Calculated properties

Compound, System, Theory, Quadrupole coupling eQVzz/h of ⁶⁹Ga [MHz], Net spin on the atom (in its Voronoi cell) [electrons]
GaN (gallium mononitride), "gallium-on-nitrogen antisite defect (Ga(N)), charge +1, spin 3/2, about C3v symmetry, nucleus: Ga with 3 N at 1.92 Å and 1 Ga at 2.33 Å, 2.33 Å from the atom with the most spin, mean of 3 alike", r2SCAN on HSE06 geometries, 30.4, 0.199
β-gallium sesquioxide, "gallium-site chromium (Cr(Ga)), charge +2, spin 1/2, on the Ga site with 4 O at a mean 1.84 Å, about Cs symmetry, nucleus: Ga with 6 O at 1.90 to 2.14 Å, 3.33 Å from the atom with the most spin", DD-PBE0 on HSE06 geometries, -11.3, 0.002